Computed values

Crystal, Symmetry, System, Functional, Remark, Result
C16 Zr2Rh, -, at the r2SCAN equilibrium geometry, PBEsol, the lattice has imaginary phonons at 295 K in one or more functionals, average carrier speed at the Fermi level 2.75 ×10⁵ m/s
gaseous Ni(NH3), -, name: amminenickel, ωB97M-V//ωB97X-D3(BJ), not checked against measurements; an electronic state is unsure, VDE of the anion (dissociated into weakly bound fragments) 1.15 eV
single Pt adatom at a close-packed step of Cu(100), -, -, transition-state theory on r2SCAN+rVV10, this method missed its lab check on barriers, per-path rate constant for adatom hopping on the terrace at 25 °C 1.3e-05 s⁻¹; per-path rate constant for adatom hopping on the terrace at 100 °C 0.038 s⁻¹; per-path rate constant for adatom hopping on the terrace at 250 °C 350 s⁻¹; per-path rate constant for adatom hopping on the terrace at 400 °C 55000 s⁻¹
quartz (silicon dioxide), P3221, "pair made of C at the O position and C at the O position (C_O–C_O), charge -1, C1 symmetry, local vibrational mode: the highest of 2, shared by the defect's C and C, in a phonon gap", HSE06 at r2SCAN's lattice, "its lab check passed, but had no case like this", harmonic wavenumber 1035 cm⁻¹
AlN(10-10) with NH2 and H coadsorbed one per site on all first-layer Al and N atoms respectively, -, "band of the bend of NH bonded to Al and Si (mixed with the Al-N stretch of NH bonded to Al and Si; symmetric Si-C stretch of CH3 bonded to Si; the lower in wavenumber of 2 such; one mode per cell) at the reacting site after the step N-H* + SiMe3(NMe2) → N-SiMe3* + HNMe2, simulation cell of 0.9 nm²", rev-vdW-DF2, "not checked against measurements; the product may have lower forms; less sure, as it couples to atoms that were held", out-of-plane IR intensity per cell 2.9 km/mol
amorphous InGaZnO4 (cooled at 3 K/ps), -, "O atom (bonded to 3 In and 1 Zn at 1.97 to 2.22 Å), defect-free, quenched sample 7", r2SCAN, such values missed their lab check; a learned potential made the glass, C_Q (e²qQ/h) of ¹⁷O 1.73 MHz; quadrupolar asymmetry parameter η_Q 0.54
amorphous Ga-Zn oxide (Ga:Zn = 1:2), -, "Ga atom (bonded to 4 O at 1.80 to 1.91 Å), defect-free, quenched sample 2", r2SCAN, such values missed their lab check; a learned potential made the glass, C_Q (e²qQ/h) of ⁷¹Ga -18.9 MHz; quadrupolar asymmetry parameter η_Q 0.83
a single Al adatom on Ti(0001), -, -, PBEsol, the program warned about an electronic state, "distance to the closest Ti atom at the energetically most favorable site 2.59 Å; adsorption height at the most stable site, measured from the clean surface's topmost atom 1.96 Å; size of the adatom's Hirshfeld spin moment at its lowest-energy binding site 0.01 μ_B"
4H-SiC, P63mc, "Zn on C's site, on the 2b site with 4 Si neighbours at a mean 1.88 Å, in the growth that favours it most, with chemical potentials relative to the elements of 0 eV for Zn and -0.59 eV for C", r2SCAN with HSE06 band edges, not checked against measurements, formation energy at the VBM for charge state +2 4.03 eV; formation energy at the VBM for charge state +1 5.03 eV; formation energy at the VBM for charge state 0 6.75 eV; formation energy at the VBM for charge state -1 9.13 eV; formation energy at the VBM for charge state -2 12.00 eV; defect formation enthalpy with the Fermi energy at midgap 6.60 eV
pristine Ru(0001), -, "O atom (bonded to C, and to 2 Ru of the surface) of intact adsorbed MeCHO, adsorbed at a surface density of 0.99 × 10¹⁴ per cm²", r2SCAN+rVV10, "at best metastable, as a reacted form is lower", bond distance R(O–C) 1.35 Å; d_min(O_ads–Ru_surf) 2.14 Å; longest O–Ru(surf) bond length 2.24 Å; z − z(top heavy atom of the adsorbate-free surface) 1.8 Å
amorphous HfO2 with 6.7 OH groups/nm², -, "Cl atom (in Cl4MoO; bonded to Mo, and to Hf of the surface) of reacted MoOCl4 (split into Cl3MoO (on O) and Cl (on Hf)), adsorbed at a surface density of 0.84 × 10¹⁴ per cm²", r2SCAN on r2SCAN+rVV10 geometries, "one small patch, and a learned potential made the glass; other products may be lower", "Bader effective charge of chlorine in the ground state -0.70 e; final-state Bader charge of Cl, including the core-hole charge 0.03 e; change in adsorbate Bader electron population from the ground state to the core-hole state (overestimates electron transfer) 0.16"
La2RhIn8, P4/mmm, at the r2SCAN equilibrium geometry, HSE06, -, average carrier speed at the Fermi level 8.62 ×10⁵ m/s
isolated neutral Ge–Se atom pair, -, "lowest-energy state found, zero impact parameter, as a function of c.m. collision energy", scalar-relativistic Hartree-Fock, not checked against measurements, closest-approach distance at 1000 eV 0.596 Å; closest-approach distance at 3000 eV 0.4146 Å
MgO, Fm-3m, "Sb on Mg's site, charge +3, no free-carrier scattering, 1e20 defects/cm³, 300 K, relaxation-time approximation", r2SCAN + T-matrix and Boltzmann transport, this method missed its lab check on dopants that give free carriers; the defect's scattering is probably a little low, 50% accumulation frequency of the lattice thermal conductivity 6.1 THz; Λ_ph at 50% cumulative κ_ph 24 nm
amorphous Si2N2O network, -, "one triplet O2 molecule, deepest energy well in a single cell, centered 2.62 Å from the closest atom of the undisturbed matrix, with a closest O–O contact of 2.67 Å", r2SCAN+rVV10, not checked against measurements; a learned potential made the glass; the search can miss sites where the gas takes an electron or reacts, energy of solution from the gas phase (negative if energetically favourable) -0.04 eV; zero-point correction to the dissolution energy 0.04 eV
"H-transfer step from adsorbed Ir(CH2CHCH2)3 to the Ir(111) surface, Ir(CH2CHCH2)3* → Ir(CH2CHCH2)2(CH2CCH2)* + H*", -, -, RPBE//rev-vdW-DF2, this method puts whole depositions too far uphill, ΔE_r (each adsorbed species calculated separately) -1.73 eV